| compound | symmetry | system | theory | remark | result |
|---|---|---|---|---|---|
| Sn5Si2C | P3m1 | - | DFT (PBEsol) | - | density of states N(E) averaged over approximately EF ± 0.2 eV 0.311 states/eV per atom |
| Pt3PdGe4 | Pm | under uniaxial strain of -2% in the [010] direction | DFT (r2SCAN) | - | density of states N(E) averaged over approximately EF ± 0.2 eV 0.243 states/eV per atom; strain energy 2.757 meV/atom; applied uniaxial stress (σ > 0 for tension) -2.531 GPa |
| Th3Al2 | P4/mbm | -1.5% biaxial strain in the (001) plane | DFT (r2SCAN) | - | density of states N(E) averaged over approximately EF ± 0.2 eV 1.170 states/eV per atom; strain energy 4.054 meV/atom; direction-averaged in-plane stress σip (positive for tension) -1.478 GPa |
| InAl2BSb4 | R3m | - | r2SCAN+D3(BJ)-ATM | doubtful | density of states N(E) averaged over approximately EF ± 0.2 eV 0.052 states/eV per atom |
| HfWS2Se2 | - | sheet | DFT (PBE) | - | density of states N(E) averaged over approximately EF ± 0.2 eV 0.534 states/eV per atom |
| LiOsO3 | R-3c | +3% biaxial strain in the (0001) plane, other dimensions held | DFT (PBEsol) | - | density of states N(E) averaged over approximately EF ± 0.2 eV 0.579 states/eV per atom; strain energy 22.71 meV/atom; direction-averaged in-plane stress σip (positive for tension) 11.62 GPa |
| WTiTe4 | - | sheet | DFT (LDA) | - | density of states N(E) averaged over approximately EF ± 0.2 eV 0.818 states/eV per atom |
| LaIr2 | Fd-3m | - | DFT (r2SCAN) | doubtful | density of states N(E) averaged over approximately EF ± 0.2 eV 0.516 states/eV per atom |
| Li2Sn2C3 | R3m | under biaxial strain of -0.8% in the (0001) plane | DFT (PBEsol) | - | density of states N(E) averaged over approximately EF ± 0.2 eV 0.311 states/eV per atom; strain energy 1.220 meV/atom; direction-averaged in-plane stress σip (positive for tension) -1.691 GPa |
| Mn2CoFeGe2 | P-6m2 | - | DFT (PBE) | - | density of states N(E) averaged over approximately EF ± 0.2 eV 0.728 states/eV per atom; spin polarisation of the electronic states near the Fermi level 1.93 %; largest local spin magnetic moment μ_spin 2.318 μ_B |
| CoNiCu2 | P3m1 | under biaxial strain of -1.6% in the (0001) plane | DFT (PBEsol) | - | density of states N(E) averaged over approximately EF ± 0.2 eV 0.651 states/eV per atom; spin polarisation of the electronic states near the Fermi level -34.24 %; largest local spin magnetic moment μ_spin 1.633 μ_B; strain energy 8.369 meV/atom; direction-averaged in-plane stress σip (positive for tension) -7.326 GPa |
| LaRh2Ge2 | I4/mmm | - | DFT (LDA) | - | density of states N(E) averaged over approximately EF ± 0.2 eV 0.527 states/eV per atom |
| BaPb | Cmcm | under biaxial strain of -1.6% in the (001) plane | DFT (PBEsol) | doubtful | density of states N(E) averaged over approximately EF ± 0.2 eV 0.419 states/eV per atom |
| LaFe2Ge2 | I4/mmm | - | LAK | - | density of states N(E) averaged over approximately EF ± 0.2 eV 0.649 states/eV per atom |
| Pb2SbNbTe6 | P-3m1 | lattice fixed to that of Ba2SbNbTe6 | vdW-DF-cx | - | density of states N(E) averaged over approximately EF ± 0.2 eV 0.597 states/eV per atom |
| FeBr2 | - | ultrathin sheet, in-plane εxx = εyy = +3% | DFT (r2SCAN) | - | density of states N(E) averaged over approximately EF ± 0.2 eV 1.006 states/eV per atom; spin polarisation of the electronic states near the Fermi level -100 %; largest local spin magnetic moment μ_spin 3.597 μ_B; strain energy 10.94 meV/atom; mean normal membrane stress (tension positive) 1.406 N/m |
| Ru2GaBi | P21 | - | DFT (r2SCAN) | - | density of states N(E) averaged over approximately EF ± 0.2 eV 0.623 states/eV per atom |
| Ni2PI | Pmn21 | - | SCAN | - | density of states N(E) averaged over approximately EF ± 0.2 eV 0.542 states/eV per atom |
| FeCoC2O6 | R-3 | - | DFT (PBEsol) | - | density of states N(E) averaged over approximately EF ± 0.2 eV 0.820 states/eV per atom; spin polarisation of the electronic states near the Fermi level -100 %; largest local spin magnetic moment μ_spin 3.464 μ_B |
| PtPd2NiSi4 | Pm | biaxially strained by +2.4% in the (100) plane, cell otherwise fixed | DFT (PBE) | - | density of states N(E) averaged over approximately EF ± 0.2 eV 0.317 states/eV per atom; direction-averaged in-plane stress σip (positive for tension) 7.640 GPa |
| Li3Mg5 | P3m1 | - | rSCAN | - | density of states N(E) averaged over approximately EF ± 0.2 eV 0.385 states/eV per atom |
| Fe2PtNi | P4/mmm | - | DFT (r2SCAN) | - | density of states N(E) averaged over approximately EF ± 0.2 eV 0.585 states/eV per atom; mean Fermi speed 4.778 10⁵ m/s; spin polarisation of the electronic states near the Fermi level -52.43 %; largest local spin magnetic moment μ_spin 3.203 μ_B |
| mitrofanovite Pt3Te4 | - | biaxially strained by +3% in the (0001) plane, cell otherwise fixed | r2SCAN+rVV10 | - | density of states N(E) averaged over approximately EF ± 0.2 eV 0.334 states/eV per atom; strain energy 28.07 meV/atom; direction-averaged in-plane stress σip (positive for tension) 6.003 GPa |
| Hf3V2N5 | Immm | - | PW91 | - | density of states N(E) averaged over approximately EF ± 0.2 eV 0.542 states/eV per atom; spin polarisation of the electronic states near the Fermi level 30.56 %; largest local spin magnetic moment μ_spin 1.293 μ_B |
| SrNaIn2 | Fm-3m | under uniaxial strain of -0.8% in the [110] direction | WC | - | density of states N(E) averaged over approximately EF ± 0.2 eV 0.526 states/eV per atom; mean Fermi speed 7.985 10⁵ m/s |
| V2PAsS6 | Cm | - | PBE+D3(BJ) | - | density of states N(E) averaged over approximately EF ± 0.2 eV 0.519 states/eV per atom; spin polarisation of the electronic states near the Fermi level 99.88 %; largest local spin magnetic moment μ_spin 1.744 μ_B |
| MnFeNi6 | P4/mmm | - | DFT (r2SCAN) | - | density of states N(E) averaged over approximately EF ± 0.2 eV 0.939 states/eV per atom; spin polarisation of the electronic states near the Fermi level -25.34 %; largest local spin magnetic moment μ_spin 3.808 μ_B |
| SnSeTe | - | ultrathin sheet, lattice fixed to that of ZrSeTe | DFT (PBEsol) | - | density of states N(E) averaged over approximately EF ± 0.2 eV 0.417 states/eV per atom |
| Sn3Sb5 | P4mm | - | DFT (LDA) | - | density of states N(E) averaged over approximately EF ± 0.2 eV 0.289 states/eV per atom |
| C54-TiSi2 | - | under biaxial strain of +2% in the (001) plane | DFT (PBE) | - | density of states N(E) averaged over approximately EF ± 0.2 eV 0.353 states/eV per atom |
| TiRu2Al | P4/mmm | under uniaxial strain of +2% in the [001] direction | DFT (PBE) | - | density of states N(E) averaged over approximately EF ± 0.2 eV 0.635 states/eV per atom; mean Fermi speed 3.793 10⁵ m/s; strain energy 4.998 meV/atom; applied uniaxial stress (σ > 0 for tension) 5.582 GPa |
| AlBAs2 | P-3m1 | - | DFT (PBEsol) | - | density of states N(E) averaged over approximately EF ± 0.2 eV 0.371 states/eV per atom |